{"formula": "Ag2ZnSnS4", "sg": "I-4", "xc": "r2SCAN+rVV10", "computed band gap E_g [eV]": 0.97}
{"formula": "Al2Co3Ge2", "sg": "Immm", "xc": "AM05", "computed band gap E_g [eV]": 0.00}